Computed values

PBEsol predicts that TaNbAs2P2 (Cm) has an avg. distance from Nb to its 11 NNs of 2.786 Å and an avg. distance from Ta to its 11 NNs of 2.793 Å. PBEsol gives ordered Ta0.75Nb0.25AsP (Cm) an avg. distance from Nb to its 11 NNs of 2.783 Å and an avg. distance from Ta to its 11 NNs of 2.792 Å.